- ferroelectric Pca2_1 Hf$_{0.5}$Zr$_{0.5}$O$_{2}$(001) film sandwiched between W(110) electrodes under short-circuit conditions, 8 cation planes thick, ordered alloy, bcc W strained to fit the film, abrupt single-domain model, polarization counted from cubic fluorite, with Hf in place of all the outermost cations at its top interface, polarized toward the top interface, planes counted from the interface that the polarization points away from: r2SCAN+rVV10 (remark: not checked against measurements) layer-resolved density of states at E$_{F}$ for cation layer 7 0.0090 per eV per cation, layer-resolved density of states at E$_{F}$ for cation layer 8 0.26 per eV per cation
- β-Ga2O3 (C2/m), Be on Ga's site next to interstitial H, charge +1, spin 1/2, on the Ga site with 4 O at a mean 1.84 Å, about C1 symmetry, nucleus: H with 1 O at 0.97 Å, part of the defect, 3.14 Å from the atom with the most spin: PBEsol on HSE06 geometries A$_{iso}$(¹H) -0.67 MHz, T(¹H) (A∥ = A$_{iso}$ + 2T) 1.59 MHz, spin-up minus spin-down electron count in the atom's Voronoi cell 0.001 electrons
- NF$_{3}$/GaN(10$\bar{1}$0), clean surface, coverage 1.01 per nm², reacted: split into N2 (with N from the surface, on Ga) and 3 × F (on Ga), 3 F-N bonds opened: RPBE-D3//r2SCAN+rVV10 (remark: not checked against measurements; other products may be lower) reactive adsorption energy relative to the gas-phase molecule (negative = exothermic) -9.24 eV
- NH$_{2}$/NH-terminated β-Si$_{3}$N$_{4}$(0001) (6.0 NH$_{2}$ nm⁻², 6.0 NH nm⁻²), band of the less bonded N-H stretch of hydrogen-bonded NH2 bonded to Hf and Si (one mode per cell) at the reacting site before the step N-HfCl3* + NH3 → N-HfCl2(NH2)* + HCl (earlier: HfCl4 binds at N-H and loses Cl as HCl), cell area 1.5 nm²: r2SCAN+rVV10 (remark: not checked against measurements) integrated IR absorption intensity per cell, polarised along the surface normal 0.8 km/mol
- 4H-SiC, $\mathrm{F_{i}}$-$\mathrm{V_{Si}}$, k configuration on the Si sublattice, M(q = -2) = 1 μ_B, M(q = -3) = 0 μ_B: r2SCAN mass-weighted atomic displacement between the relaxed -2 and -3 charge states 1.08 amu^½ Å, ΔR$_{max}$ between charge states -2 and -3 0.19 Å
- HfZrO$_{4}$ (hafnium zirconium oxide) (Pc, monoclinic), $\mathrm{Y_{Zr}}$-$\mathrm{F_{O}}$, atomically ordered alloy, global-minimum geometry for each charge state q: DD-r2SCAN (remark: not checked against measurements) P$_{min}$ (q = 0), lowest principal value of the elastic dipole tensor P$_{ij}$ (P > 0 for expansion) 5.7 eV, intermediate principal elastic dipole component, charge 0 (sign convention: positive = expansive) 8.1 eV, largest principal value of the elastic dipole tensor in charge state 0 (positive for lattice expansion) 12.1 eV
- (001) TiO$_{2}$/ZrO$_{2}$ SL (anatase), cation planes alternating 5 then 1, zero-stress cell, C2221, axes taken from the ideal anatase cell, a ≤ b: LDA (remark: not checked against measurements) lattice parameter a 3.775 Å, lattice constant b 3.775 Å, c-axis length 9.668 Å, V$_{cell}$/Z 34.45 Å3
- AlH$_{3}$ on the Al/Cu-terminated (101) facet of the θ phase of CuAl$_{2}$: r2SCAN+rVV10//rev-vdW-DF2 (remark: the same calculation in rev-vdW-DF2 missed its lab check) adsorption energy ΔE$_{ads}$ (exothermic negative) -1.81 eV, E$_{form}$ (ref. Al(s), H$_{2}$(g)) -0.26 eV
- monoclinic HfO$_{2}$ (P2$_{1}$/c, monoclinic), $\mathrm{Li_{i}}$-$\mathrm{Si_{Hf}}$, charge 0, spin 1/2, about C1 symmetry, nucleus: Si with 3 O at 1.64 to 1.67 Å and 1 Li at 2.36 Å, part of the defect and with the most spin: HSE06 (remark: this charge is never the stable one; the isotropic part lacks core polarization) Fermi-contact hyperfine coupling a for silicon-29 -1320 MHz, anisotropic ²⁹Si hyperfine constant b (A∥ = a + 2b) -62.5 MHz
- cubic BN, $\mathrm{V_{B}}$-$\mathrm{C_{N}}$, charge -1, spin 1/2, about Cs symmetry, nucleus: B with 4 N at 1.52 to 1.59 Å, 1.52 Å from the atom with the most spin, mean of 2 alike, the lower in isotropic coupling's size of 2 such: DD-PBE0 on HSE06 geometries isotropic hyperfine parameter a for ¹¹B -10.7 MHz, ¹¹B anisotropic hyperfine constant b (A∥ = a + 2b) 2.53 MHz, ¹¹B quadrupolar coupling constant C$_{Q}$ -0.52 MHz, spin-up minus spin-down electron count in the atom's Voronoi cell 0.000 electrons
- H-covered GaN(0001)-2×2 with N adatoms, neutral Sb atom on N's site, 1.05 nm² cell: r2SCAN+rVV10 (remark: this method missed its lab check; includes a rearrangement of the surface) segregation energy from layer 6 to the adatom position, negative if favored -5.81 eV, segregation energy from the sixth atomic layer to the second atomic layer, negative if favourable -6.52 eV, energy change on moving the atom from the sixth to the fourth layer -0.56 eV
- solid W(C14H25N2)2O2 (C14H25N2 has SMILES CC(=NC1CCCCC1)[N-]C1CCCCC1), molecular crystal, space group Pna21, 4 formula units per primitive cell, hypothetical packing copied from the Mo analogue: PBE0-D4//rev-vdW-DF2 (remark: the same calculation in rev-vdW-DF2 missed its lab check on differences between like compounds) E$_{sub}$ (no ZPE or thermal corrections) 156.0 kJ mol⁻¹, latent heat of sublimation at 298 K, estimated by subtracting 2RT from the static energy 151.0 kJ mol⁻¹, D4 vdW part of the vibrationless sublimation energy 178.7 kJ mol⁻¹